{"compound": "CsCl-type LaZn", "system": "Cu dopant on a Zn site, 1 out of 16", "method": "r²SCAN", "lattice constant a [Å]": 3.746, "mean distance from the doped site to its 8 nearest neighbours [Å]": 3.207, "change in volume per atom [%]": -0.507}
{"compound": "Sn2Ge2SSe3", "space_group": "Pm", "system": "neutral Ge vacancy (site 2 of 4), 32-atom cell, from the pure elements", "method": "LDA", "formation energy [eV]": 1.36}
{"compound": "MoP", "space_group": "P-6m2", "system": "(11-20) surface, 6.4 Å film", "method": "PBEsol", "mean distance to the nearest neighbour [Å]": 2.393, "distance between the film's outermost nuclei [Å]": 5.053, "shortest distance between two atoms [Å]": 2.360}
{"compound": "cubic InGa3Sb4", "space_group": "P-43m", "method": "LDA", "formation energy [eV/atom]": -0.10}